Relaxed structures from a DFT study of these cases:
- an N vacancy with added 2 H near the interface of Al2O3 on Al0.25Ga0.75N(0001)
- an N vacancy near the interface of Al2O3 on Al0.25Ga0.75N(0001)

They can include metastable forms and reference structures, such as a clean host or a free molecule. Learned potentials proposed many of the starting structures, and made any amorphous part.

A periodic cell (Al71Ga56H6N74O79, charge +2, net moment 1 μB), relaxed in r2SCAN:
286
Lattice="11.4785 0 0 -0.4415 11.47 0 -0.3357 -0.4538 23.5157" pbc="T T T"
N 3.502 0.905 0.003
N 5.597 3.188 0.036
N 2.546 4 0.08
N 7.881 5.501 0.09
N 0.816 10.1 0.075
N 0.369 1.687 0.208
N 8.752 2.406 0.18
N 10.976 4.79 0.173
N 4.727 6.301 0.232
N 6.936 8.605 0.199
N 6.548 0.17 0.326
N 1.751 7.084 0.284
N 10.065 7.849 0.329
N 3.956 9.335 0.266
N 9.129 10.942 0.322
Al 5.188 1.458 0.729
Ga 2.19 2.189 0.72
Ga 7.379 3.728 0.715
Ga 10.496 2.998 0.794
Ga 4.328 4.473 0.767
Ga 1.257 5.258 0.82
Ga 9.595 6.015 0.844
Ga 6.562 6.772 0.797
Ga 2.578 10.633 0.766
Ga 10.968 11.341 0.818
Al 8.294 0.721 0.895
Al 3.497 7.582 0.866
Ga 0.373 8.359 0.863
Ga 8.686 9.107 0.9
Al 5.675 9.842 0.872
N 5.176 1.391 2.673
N 2.157 2.168 2.698
N 10.518 2.964 2.732
N 7.402 3.722 2.7
N 4.323 4.483 2.722
N 6.533 6.793 2.748
N 3.403 7.557 2.749
N 2.559 10.668 2.727
N 8.243 0.677 2.772
N 1.251 5.3 2.764
N 9.62 6.012 2.787
N 0.401 8.302 2.801
N 8.732 9.087 2.818
N 5.665 9.888 2.758
N 10.952 11.363 2.758
Al 6.506 0.176 3.348
Al 3.447 0.93 3.333
Ga 5.643 3.188 3.325
Ga 2.557 3.974 3.341
Ga 0.367 1.688 3.354
Ga 8.735 2.466 3.37
Ga 10.959 4.743 3.39
Ga 7.838 5.497 3.374
Ga 4.76 6.278 3.354
Al 1.688 7.042 3.384
Ga 10.076 7.806 3.393
Ga 6.958 8.575 3.412
Ga 3.875 9.361 3.357
Ga 0.815 10.109 3.398
Ga 9.166 10.884 3.401
N 6.517 0.162 5.254
N 3.402 0.887 5.259
N 0.3 1.702 5.311
N 8.775 2.459 5.327
N 5.646 3.196 5.286
N 2.546 3.975 5.291
N 10.927 4.69 5.348
N 7.81 5.524 5.328
N 4.797 6.297 5.314
N 1.663 7.025 5.28
N 10.036 7.822 5.345
N 3.84 9.373 5.314
N 0.829 10.11 5.349
N 6.986 8.544 5.366
N 9.168 10.82 5.356
Ga 8.283 0.662 5.932
Ga 5.178 1.415 5.894
Ga 2.08 2.193 5.892
Al 10.495 2.942 5.946
Ga 7.413 3.715 5.934
Ga 4.325 4.491 5.887
Ga 1.217 5.246 5.944
Ga 9.604 6.008 5.926
Al 6.53 6.786 5.916
Ga 3.429 7.56 5.913
Ga 0.347 8.311 5.943
Al 8.731 9.063 5.933
Ga 5.634 9.848 5.925
Al 2.551 10.616 5.915
Ga 11.387 -0.107 5.954
N 4.276 4.462 7.831
N 6.529 6.773 7.809
N 8.744 9.058 7.829
N 2.569 10.601 7.843
N -0.059 -0.092 7.918
N 8.276 0.674 7.898
N 5.146 1.417 7.872
N 2.012 2.243 7.872
N 10.479 2.879 7.859
N 7.428 3.665 7.898
N 1.239 5.211 7.921
N 9.611 5.982 7.873
N 3.428 7.593 7.869
N 0.349 8.297 7.899
N 5.58 9.846 7.884
Ga 3.345 0.954 8.38
Al 2.568 3.971 8.444
Ga 4.754 6.266 8.413
Ga 6.958 8.577 8.446
Ga 6.495 0.16 8.513
Al 0.3 1.654 8.506
Al 8.741 2.414 8.477
Ga 5.62 3.201 8.462
Ga 10.901 4.69 8.501
Ga 7.836 5.491 8.481
Ga 1.675 7.026 8.505
Ga 10.055 7.762 8.505
Al 3.849 9.341 8.467
Ga 0.816 10.068 8.543
Ga 9.187 10.838 8.482
N 4.766 6.205 10.337
N 8.781 2.409 10.377
N 5.59 3.18 10.41
N 2.657 3.963 10.35
N 7.808 5.484 10.442
N 6.925 8.634 10.388
N 3.846 9.317 10.361
N 9.221 10.8 10.426
N 6.487 0.144 10.486
N 0.281 1.611 10.452
N 10.872 4.646 10.482
N 1.689 6.976 10.486
N 10.058 7.711 10.454
N 0.905 10.005 10.521
Ga 2.068 2.207 10.917
Ga 7.408 3.664 10.943
Ga 1.222 5.155 10.89
H 3.86 0.442 11.049
Al 10.468 2.882 11.049
Al 4.382 4.495 11.004
Ga 6.486 6.806 10.97
Ga 3.496 7.495 10.986
Ga 8.732 9.037 11.01
Al 5.578 9.838 10.973
Ga 8.323 0.608 11.057
Ga -0.507 11.205 11.138
Ga 5.265 1.459 11.216
Ga 9.544 5.962 11.183
Ga 0.323 8.179 11.159
Al 2.585 10.343 11.277
H 8.361 0.515 12.594
O 1.172 4.879 12.722
O 5.188 9.852 12.68
O 1.955 2.27 12.783
O 7.34 3.285 12.774
O 4.762 4.736 12.754
O 6.506 7.249 12.752
O 3.818 7.45 12.812
O 8.975 8.812 12.83
O 4.677 2.044 12.922
O 10.479 2.908 12.89
O -0.357 10.471 12.9
O 9.028 6.018 13.04
O 0.177 7.683 13.025
O 2.492 10.683 13.048
H 6.808 -0.176 13.51
Al 0.675 3.373 13.594
Al 8.06 7.509 13.571
Al 8.817 2.855 13.745
Al 5.679 3.359 13.682
Al 5.254 8.315 13.713
Al 4.024 5.985 13.815
Al 0.859 6.24 13.805
Al 4.143 10.889 13.919
Al 10.463 8.97 13.965
O 6.213 0.281 14.125
Al 0.95 10.791 14.066
Al 3.163 2.283 14.168
O 8.771 1.282 14.586
O 2.43 6.077 14.648
O 6.94 8.546 14.73
O -0.233 5.173 14.764
Al 9.404 5.665 14.817
O 0.544 0.607 14.95
O 4.214 3.63 14.919
O 4.371 9.469 14.941
O 3.701 0.725 15.043
O 8.99 3.964 15.047
O 5.036 6.814 14.98
O 9.614 7.548 15.002
O 1.584 2.923 15.089
O 6.7 2.887 15.135
O 0.634 9.359 15.075
O 9.453 10.169 15.068
Al 10.242 0.414 15.19
Al 7.13 1.106 15.388
O 7.513 5.887 15.525
Al 7.98 9.554 15.792
Al 6.481 7.262 16.032
Al 7.483 4.172 16.165
Al 0.768 1.912 16.404
Al 2.479 6.463 16.362
O 7.304 11.036 16.373
O 10.444 1.498 16.564
Al -0.083 5.111 16.562
Al 4.098 9.118 16.605
Al 4.292 0.842 16.727
Al 4.323 3.933 16.664
O 0.759 6.654 16.732
O 2.657 8.165 16.654
Al 0.916 8.766 16.744
O 9.755 5.762 16.829
O 6.047 1.19 16.878
Al 9.56 7.539 16.963
O 7.927 8.214 16.966
O 0.27 3.566 17.317
O 5.938 4.454 17.271
O 3.191 5.181 17.325
O 5.335 7.993 17.271
O 10.691 8.845 17.317
O 3.828 2.408 17.413
O 3.931 10.673 17.44
O 8.537 3.751 17.63
O 1.594 1.063 17.695
Al 9.581 2.367 17.802
Al 7.135 0.261 17.878
O 1.509 9.655 18.322
O 8.511 1.106 18.506
Al 9.082 5.277 18.583
O 9.662 7.114 18.883
Al 1.571 -0.154 18.953
Al 5.08 7.602 18.983
Al 10.302 9.294 18.995
Al 5.954 4.6 19.093
O 5.928 10.738 19.112
O 10.612 2.14 19.248
Al 3.513 2.327 19.192
Al 0.354 3.429 19.216
O 10.757 4.9 19.244
O 8.699 10.082 19.225
O -0.605 10.989 19.176
O 2.197 3.582 19.31
Al 2.922 5.282 19.269
O 4.668 5.922 19.306
O 1.649 6.566 19.335
O 3.742 8.723 19.33
Al 4.119 10.548 19.318
O 3.422 0.518 19.468
Al 9.874 0.458 19.517
O 7.578 5.133 19.609
Al 1.929 8.361 19.555
O 5.005 3.2 19.663
Al -0.222 6.6 19.706
Al 7.138 9.628 19.742
O 6.516 8.039 19.826
O 0.083 8.42 19.982
O 1.611 -0.383 20.987
O 0.52 3.556 21.161
O 3.058 5.088 21.184
O 3.995 10.528 21.224
O 9.36 0.588 21.252
O 6.775 1.966 21.276
O 3.408 2.216 21.31
O 10.754 6.223 21.424
O 2.037 8.558 21.371
Al 5.342 2.887 21.531
O 8.979 3.777 21.472
O 5.84 4.727 21.485
O 7.252 9.714 21.508
Al 3.165 0.362 21.556
Al 7.631 5.079 21.565
O 8.022 6.87 21.625
O 4.839 7.568 21.609
O 10.028 9.215 21.636
Al 0.479 9.526 21.65
Al 2.225 3.586 21.701
Al 8.386 2.054 21.814
Al 10.615 4.437 21.822
Al 6.636 8.023 21.777
Al 4.488 5.832 21.892
Al 3.664 8.907 21.92
Al 9.635 7.47 22.02
Al 8.773 10.44 22.014
H 0.013 1.211 22.701
H 6.25 -0.306 22.816
H 1.399 6.659 22.779

A periodic cell (Al71Ga56H6N74O79, charge +2, net moment 1 μB), relaxed in r2SCAN:
286
Lattice="11.4785 0 0 -0.4415 11.47 0 -0.3357 -0.4538 23.5157" pbc="T T T"
N 3.503 0.904 0.001
N 5.596 3.187 0.034
N 2.546 3.998 0.083
N 7.879 5.5 0.088
N 0.813 10.099 0.071
N 0.368 1.686 0.205
N 8.751 2.406 0.178
N 10.975 4.789 0.173
N 4.73 6.297 0.226
N 6.937 8.604 0.194
N 6.549 0.17 0.322
N 1.75 7.078 0.279
N 10.061 7.847 0.33
N 3.956 9.332 0.263
N 9.128 10.941 0.32
Al 5.188 1.457 0.727
Ga 2.19 2.186 0.719
Ga 7.378 3.726 0.714
Ga 10.496 2.996 0.795
Ga 4.328 4.47 0.767
Ga 1.256 5.252 0.823
Ga 9.594 6.012 0.844
Ga 6.562 6.772 0.794
Ga 2.576 10.63 0.76
Ga 10.965 11.342 0.815
Al 8.294 0.721 0.894
Al 3.497 7.576 0.857
Ga 0.373 8.353 0.856
Ga 8.685 9.107 0.899
Al 5.676 9.841 0.866
N 5.176 1.384 2.67
N 2.157 2.158 2.697
N 10.521 2.955 2.735
N 7.404 3.714 2.7
N 4.321 4.473 2.724
N 6.534 6.786 2.745
N 3.402 7.542 2.738
N 2.556 10.657 2.721
N 8.243 0.673 2.771
N 1.252 5.285 2.768
N 9.62 6.001 2.787
N 0.399 8.287 2.793
N 8.732 9.083 2.818
N 5.668 9.882 2.75
N 10.948 11.361 2.755
Al 6.506 0.17 3.344
Al 3.447 0.919 3.328
Ga 5.644 3.179 3.325
Ga 2.557 3.959 3.349
Ga 3.879 9.346 3.335
Ga 0.372 1.681 3.362
Ga 8.738 2.459 3.374
Ga 10.959 4.732 3.395
Ga 7.837 5.489 3.374
Ga 4.76 6.267 3.35
Al 1.688 7.028 3.377
Ga 10.072 7.797 3.388
Ga 6.958 8.568 3.408
Ga 0.804 10.097 3.381
Ga 9.164 10.88 3.402
N 6.517 0.153 5.25
N 3.403 0.862 5.254
N 0.313 1.692 5.325
N 8.782 2.448 5.334
N 5.649 3.184 5.288
N 2.549 3.947 5.305
N 7.809 5.512 5.327
N 4.799 6.28 5.309
N 1.662 7.002 5.274
N 10.027 7.808 5.339
N 3.847 9.345 5.283
N 0.808 10.089 5.325
N 10.928 4.674 5.354
N 6.985 8.535 5.363
N 9.164 10.814 5.359
Ga 8.278 0.654 5.939
Ga 5.176 1.403 5.889
Ga 2.096 2.164 5.924
Ga 7.418 3.703 5.936
Ga 4.327 4.478 5.891
Ga 1.221 5.224 5.949
Ga 9.604 5.993 5.926
Al 6.53 6.776 5.913
Ga 3.429 7.541 5.901
Ga 0.34 8.288 5.926
Al 8.729 9.055 5.931
Ga 5.63 9.839 5.913
Al 2.541 10.572 5.862
Al 10.503 2.926 5.961
Ga 10.944 11.354 5.956
N 2.541 10.502 7.75
N 4.279 4.455 7.834
N 6.53 6.77 7.807
N 8.741 9.056 7.828
N -0.063 -0.097 7.923
N 8.263 0.671 7.91
N 5.134 1.408 7.867
N 2.069 2.176 7.934
N 10.5 2.855 7.88
N 7.437 3.654 7.9
N 1.249 5.174 7.927
N 9.611 5.963 7.872
N 3.425 7.565 7.856
N 0.333 8.255 7.878
N 5.568 9.844 7.873
Ga 3.368 0.808 8.333
Ga 4.756 6.259 8.411
Ga 6.951 8.582 8.439
Al 3.838 9.312 8.434
Ga 6.473 0.164 8.515
Al 0.338 1.639 8.542
Al 8.752 2.406 8.493
Ga 5.623 3.2 8.458
Al 2.584 3.936 8.467
Ga 10.906 4.676 8.509
Ga 7.835 5.486 8.481
Ga 1.672 7.002 8.495
Ga 10.041 7.746 8.499
Ga 0.79 10.028 8.502
Ga 9.177 10.84 8.486
H 3.159 0.376 10.024
N 4.761 6.257 10.335
N 3.813 9.351 10.337
N 8.798 2.412 10.4
N 5.623 3.277 10.398
N 2.674 3.985 10.373
N 7.809 5.511 10.441
N 10.029 7.713 10.449
N 6.906 8.679 10.38
N 9.183 10.838 10.432
N 6.362 0.212 10.491
N 0.374 1.622 10.495
N 10.876 4.648 10.49
N 1.68 6.985 10.475
N 0.812 9.961 10.479
Ga 1.224 5.168 10.894
Ga 7.43 3.693 10.952
Al 4.397 4.557 11.007
Ga 6.487 6.843 10.962
Ga 3.478 7.532 10.986
Ga 8.718 9.061 11.004
Al 5.538 9.879 10.957
Ga 8.251 0.632 11.062
Ga 2.151 2.266 11.085
Al 10.505 2.879 11.074
Ga 0.294 8.168 11.142
Al 2.486 10.383 11.128
Ga -0.528 11.224 11.128
Ga 5.129 1.605 11.184
Ga 9.541 5.966 11.181
H 8.269 0.478 12.595
O 1.174 4.936 12.729
O 6.518 7.284 12.744
O 5.191 9.876 12.666
O 7.343 3.317 12.783
O 4.769 4.767 12.763
O 3.819 7.476 12.806
O 8.995 8.843 12.823
O 1.915 2.358 12.903
O 10.48 2.947 12.911
O -0.343 10.525 12.897
O 2.512 10.815 12.899
O 4.669 2.072 12.973
O 9.032 6.041 13.044
O 0.184 7.727 13.03
H 6.809 -0.086 13.471
Al 8.073 7.543 13.559
Al 5.683 3.389 13.697
Al 0.638 3.484 13.689
Al 5.257 8.349 13.7
Al 8.819 2.884 13.75
Al 4.029 6.02 13.819
Al 0.867 6.29 13.816
Al 4.144 10.929 13.867
Al 10.487 9.015 13.951
Al 0.984 10.875 14.031
O 6.212 0.301 14.132
Al 3.146 2.338 14.234
O 8.78 1.301 14.568
O -0.216 5.15 14.749
O 2.438 6.114 14.656
O 6.953 8.579 14.723
Al 9.396 5.686 14.819
O 4.223 3.673 14.941
O 4.334 9.504 14.908
O 0.557 0.656 14.955
O 3.665 0.731 15.039
O 5.049 6.858 14.969
O 9.646 7.566 14.995
O 6.711 2.908 15.144
O 8.998 3.984 15.06
O 0.691 9.437 15.058
O 9.477 10.192 15.063
Al 10.254 0.441 15.181
O 1.578 2.993 15.179
Al 7.141 1.123 15.383
O 7.517 5.906 15.527
Al 7.999 9.582 15.785
Al 6.495 7.294 16.023
Al 7.487 4.191 16.179
Al 0.757 1.93 16.436
Al 2.466 6.477 16.377
O 7.324 11.062 16.37
O 10.436 1.494 16.578
Al -0.089 5.105 16.562
Al 4.097 9.135 16.577
Al 4.301 0.847 16.714
Al 4.33 3.955 16.685
O 0.751 6.638 16.722
O 2.65 8.182 16.664
Al 0.941 8.86 16.736
O 9.757 5.78 16.823
O 6.051 1.197 16.868
Al 9.59 7.561 16.944
O 7.952 8.234 16.952
O 0.208 3.566 17.346
O 5.945 4.472 17.286
O 3.194 5.2 17.335
O 5.341 8.022 17.257
O 10.716 8.873 17.305
O 3.83 2.412 17.4
O 3.931 10.683 17.428
O 8.542 3.77 17.638
O 1.575 1.109 17.751
Al 9.594 2.39 17.814
Al 7.142 0.277 17.876
O 1.522 9.694 18.328
O 8.508 1.129 18.511
Al 9.084 5.299 18.583
O 9.68 7.146 18.872
Al 1.561 -0.132 18.986
Al 5.08 7.616 18.968
Al 10.295 9.293 18.991
Al 5.953 4.615 19.111
O 5.927 10.75 19.103
Al 3.498 2.334 19.176
Al 0.344 3.439 19.236
O 8.692 10.091 19.212
O -0.613 10.99 19.187
O 10.605 2.146 19.273
O 2.189 3.598 19.303
O 10.748 4.917 19.263
Al 2.921 5.294 19.273
O 4.668 5.94 19.309
O 1.651 6.582 19.332
O 3.744 8.733 19.326
Al 4.118 10.558 19.309
O 3.429 0.528 19.473
Al 9.867 0.464 19.518
Al 1.934 8.378 19.548
O 7.583 5.151 19.612
O 4.99 3.212 19.656
Al -0.214 6.617 19.709
Al 7.133 9.639 19.737
O 6.515 8.047 19.817
O 0.091 8.439 19.977
O 1.611 -0.37 20.988
O 0.522 3.568 21.168
O 3.057 5.094 21.185
O 3.999 10.534 21.221
O 9.352 0.589 21.254
O 6.774 1.979 21.268
O 3.406 2.224 21.314
O 10.76 6.239 21.429
O 2.04 8.57 21.366
Al 5.335 2.889 21.524
O 8.98 3.784 21.474
O 5.84 4.731 21.472
O 7.249 9.719 21.504
Al 3.172 0.369 21.554
Al 7.633 5.083 21.566
O 8.022 6.875 21.622
O 4.841 7.573 21.608
O 10.023 9.217 21.63
Al 0.478 9.532 21.643
Al 2.227 3.592 21.707
Al 8.384 2.059 21.811
Al 10.614 4.449 21.823
Al 6.636 8.027 21.771
Al 4.49 5.838 21.886
Al 3.667 8.913 21.916
Al 9.633 7.476 22.023
Al 8.77 10.442 22.013
H 0.013 1.212 22.699
H 6.251 -0.305 22.812
H 1.394 6.646 22.773

A periodic cell (Al71Ga56H6N74O79, charge +2, net moment 1 μB), relaxed in r2SCAN:
286
Lattice="11.4785 0 0 -0.4415 11.47 0 -0.3357 -0.4538 23.5157" pbc="T T T"
N 3.502 0.905 0.003
N 5.596 3.187 0.036
N 2.546 4 0.08
N 7.88 5.501 0.089
N 0.816 10.1 0.075
N 0.369 1.686 0.207
N 8.752 2.405 0.179
N 10.976 4.79 0.173
N 4.728 6.3 0.23
N 6.936 8.605 0.198
N 6.548 0.17 0.325
N 1.751 7.083 0.283
N 10.064 7.848 0.33
N 3.956 9.334 0.266
N 9.129 10.941 0.321
Al 5.188 1.458 0.729
Ga 2.19 2.189 0.72
Ga 7.379 3.728 0.714
Ga 10.496 2.998 0.793
Ga 4.328 4.472 0.766
Ga 1.256 5.256 0.82
Ga 9.595 6.014 0.844
Ga 6.562 6.772 0.796
Ga 2.578 10.632 0.765
Ga 10.967 11.341 0.816
Al 8.294 0.721 0.894
Al 3.498 7.58 0.864
Ga 0.373 8.357 0.861
Ga 8.686 9.106 0.899
Al 5.675 9.841 0.871
N 5.176 1.387 2.673
N 2.157 2.165 2.699
N 10.519 2.962 2.731
N 7.402 3.719 2.698
N 4.322 4.479 2.722
N 6.533 6.789 2.747
N 3.404 7.552 2.747
N 2.559 10.665 2.727
N 8.244 0.675 2.771
N 1.251 5.296 2.765
N 9.62 6.008 2.786
N 0.401 8.297 2.8
N 8.732 9.084 2.818
N 5.666 9.884 2.756
N 10.952 11.361 2.757
Al 6.507 0.173 3.345
Al 3.447 0.926 3.333
Ga 5.643 3.185 3.324
Ga 2.557 3.971 3.342
Ga 0.367 1.685 3.353
Ga 8.735 2.464 3.369
Ga 10.959 4.74 3.391
Ga 7.838 5.493 3.374
Ga 4.76 6.273 3.354
Al 1.689 7.038 3.383
Ga 10.076 7.802 3.392
Ga 6.959 8.57 3.41
Ga 3.877 9.355 3.351
Ga 0.813 10.104 3.394
Ga 9.166 10.881 3.4
N 6.52 0.155 5.25
N 3.403 0.88 5.262
N 0.299 1.698 5.31
N 8.775 2.456 5.325
N 5.647 3.191 5.285
N 2.547 3.969 5.293
N 10.927 4.685 5.349
N 7.81 5.517 5.327
N 4.798 6.288 5.314
N 1.664 7.018 5.28
N 10.036 7.816 5.344
N 3.843 9.363 5.307
N 0.826 10.103 5.343
N 6.988 8.536 5.363
N 9.169 10.814 5.354
Ga 8.286 0.658 5.929
Ga 5.184 1.409 5.889
Ga 2.078 2.19 5.893
Al 10.494 2.938 5.945
Ga 7.412 3.709 5.936
Ga 4.327 4.482 5.892
Ga 1.218 5.24 5.945
Ga 9.603 6.002 5.927
Al 6.531 6.779 5.916
Ga 3.431 7.551 5.912
Ga 0.346 8.304 5.94
Al 8.731 9.057 5.931
Ga 5.637 9.841 5.92
Al 2.55 10.6 5.9
Ga 11.388 -0.112 5.952
N 4.276 4.45 7.836
N 6.529 6.763 7.808
N 8.745 9.051 7.827
N 2.567 10.578 7.826
N -0.056 -0.097 7.917
N 8.282 0.67 7.89
N 5.149 1.404 7.87
N 2.021 2.225 7.878
N 10.481 2.874 7.859
N 7.424 3.655 7.899
N 1.242 5.201 7.924
N 9.609 5.974 7.875
N 3.431 7.584 7.868
N 0.348 8.287 7.897
N 5.583 9.838 7.875
Ga 3.353 0.923 8.31
Al 2.568 3.958 8.447
Ga 4.756 6.255 8.415
Ga 6.959 8.568 8.446
Ga 6.506 0.149 8.513
Al 0.299 1.651 8.507
Al 8.741 2.408 8.478
Ga 5.619 3.187 8.478
Ga 10.9 4.685 8.503
Ga 7.834 5.48 8.486
Ga 1.678 7.019 8.503
Ga 10.053 7.755 8.504
Al 3.856 9.332 8.458
Ga 0.813 10.058 8.537
Ga 9.187 10.832 8.479
H 3.002 1.05 10.141
N 4.761 6.197 10.339
N 8.779 2.407 10.377
N 5.579 3.151 10.422
N 2.653 3.941 10.357
N 7.804 5.469 10.446
N 6.927 8.62 10.386
N 3.852 9.33 10.354
N 9.229 10.793 10.421
N 6.522 0.126 10.469
N 0.269 1.615 10.456
N 10.875 4.644 10.483
N 1.694 6.976 10.483
N 10.061 7.706 10.454
N 0.912 10.008 10.516
Ga 7.391 3.643 10.946
Ga 1.224 5.159 10.889
Ga 2.007 2.246 10.975
Al 4.386 4.479 11.011
Ga 6.485 6.795 10.974
Ga 3.5 7.496 10.988
Ga 8.731 9.032 11.006
Al 5.59 9.842 10.971
Ga 8.33 0.604 11.056
Al 10.457 2.885 11.055
Ga -0.508 11.202 11.136
Ga 5.197 1.394 11.23
Ga 9.54 5.955 11.183
Ga 0.326 8.178 11.156
Al 2.594 10.356 11.262
H 8.393 0.52 12.593
O 1.178 4.894 12.722
O 5.208 9.848 12.679
O 1.921 2.281 12.816
O 7.335 3.291 12.782
O 4.772 4.754 12.753
O 6.511 7.248 12.755
O 3.82 7.456 12.813
O 8.982 8.817 12.828
O 10.47 2.926 12.896
O -0.351 10.484 12.899
O 4.638 2.088 12.955
O 9.034 6.023 13.043
O 0.184 7.696 13.027
O 2.496 10.726 13.017
H 6.816 -0.155 13.499
Al 0.651 3.414 13.63
Al 8.065 7.515 13.568
Al 8.811 2.863 13.747
Al 5.674 3.377 13.688
Al 5.258 8.322 13.712
Al 4.028 5.99 13.822
Al 0.865 6.254 13.807
Al 4.151 10.912 13.895
Al 10.47 8.982 13.962
O 6.215 0.305 14.105
Al 0.955 10.818 14.063
Al 3.161 2.308 14.181
O 8.768 1.292 14.591
O 2.432 6.091 14.65
O 6.947 8.552 14.728
O -0.223 5.155 14.755
Al 9.403 5.669 14.819
O 4.207 3.676 14.929
O 4.366 9.491 14.93
O 0.542 0.623 14.954
O 3.692 0.734 15.044
O 5.037 6.831 14.983
O 9.628 7.551 15.001
O 1.583 2.944 15.11
O 6.692 2.899 15.143
O 8.988 3.97 15.052
O 0.647 9.382 15.072
O 9.458 10.178 15.066
Al 10.241 0.425 15.192
Al 7.124 1.117 15.385
O 7.516 5.895 15.529
Al 7.984 9.562 15.789
Al 6.485 7.273 16.032
Al 7.48 4.18 16.171
Al 0.767 1.92 16.412
Al 2.48 6.474 16.365
O 7.299 11.041 16.367
O 10.443 1.504 16.57
Al -0.078 5.111 16.561
Al 4.1 9.13 16.593
Al 4.288 0.848 16.725
Al 4.324 3.949 16.674
O 0.758 6.657 16.721
O 2.658 8.175 16.654
Al 0.923 8.789 16.741
O 9.761 5.766 16.825
O 6.044 1.194 16.875
Al 9.569 7.544 16.957
O 7.936 8.221 16.963
O 0.264 3.571 17.326
O 5.939 4.468 17.281
O 3.189 5.194 17.334
O 5.337 8.008 17.268
O 10.697 8.853 17.314
O 3.829 2.416 17.411
O 3.929 10.68 17.439
O 8.536 3.758 17.633
O 1.592 1.074 17.706
Al 9.578 2.373 17.806
Al 7.132 0.264 17.874
O 1.511 9.665 18.324
O 8.508 1.109 18.504
Al 9.083 5.283 18.583
O 9.666 7.12 18.878
Al 1.569 -0.147 18.96
Al 5.078 7.609 18.979
Al 10.302 9.298 18.992
Al 5.953 4.608 19.103
O 5.927 10.741 19.109
Al 3.51 2.332 19.189
Al 0.351 3.433 19.221
O 8.699 10.085 19.223
O -0.607 10.993 19.176
O 10.607 2.144 19.253
O 2.195 3.588 19.313
O 10.754 4.904 19.25
Al 2.92 5.288 19.272
O 4.667 5.931 19.311
O 1.646 6.573 19.334
O 3.741 8.727 19.332
Al 4.118 10.552 19.316
O 3.422 0.523 19.471
Al 9.871 0.46 19.516
O 7.581 5.139 19.613
Al 1.929 8.367 19.554
O 5.002 3.206 19.663
Al -0.222 6.606 19.707
Al 7.137 9.632 19.741
O 6.515 8.042 19.824
O 0.082 8.427 19.981
O 1.61 -0.379 20.988
O 0.519 3.558 21.163
O 3.056 5.093 21.186
O 3.996 10.531 21.224
O 9.358 0.589 21.252
O 6.775 1.969 21.274
O 3.408 2.219 21.312
O 10.755 6.228 21.426
O 2.036 8.561 21.371
Al 5.34 2.888 21.53
O 8.979 3.779 21.473
O 5.84 4.73 21.482
O 7.251 9.717 21.507
Al 3.166 0.365 21.555
Al 7.632 5.081 21.566
O 8.022 6.873 21.625
O 4.839 7.571 21.61
O 10.027 9.217 21.637
Al 0.478 9.529 21.649
Al 2.225 3.589 21.701
Al 8.385 2.056 21.813
Al 10.614 4.44 21.822
Al 6.636 8.025 21.776
Al 4.489 5.835 21.889
Al 3.664 8.91 21.919
Al 9.635 7.473 22.022
Al 8.772 10.442 22.013
H 0.014 1.211 22.701
H 6.249 -0.306 22.815
H 1.398 6.656 22.778
